Within r2SCAN ΔSCF on r2SCAN+rVV10 geometries, a surface Cu atom (bonded to H and 9 Cu; level with the adsorbate-free surface's top heavy atom; one of 3 alike) beside the adsorbed product of the step EtSH → SEt* + H* (EtSH dissociates at a bond to H) on bare Cu(111) (coverage 1.14 per nm²) (remark: its lab check passed, but had no case like this; the product may have lower forms) is found to have a Cu 2p3/2 core-level binding energy relative to EF (calibrated against one experimental peak) of 932.69 eV, a ΔEB(Cu 2p3/2) relative to the substrate line of -0.11 eV, a Cu 2p3/2 CLS in the initial-state approximation, relative to the substrate peak of -0.14 eV and a Cu 2p3/2 XPS shift due to final-state effects, measured from the substrate's own peak of 0.03 eV.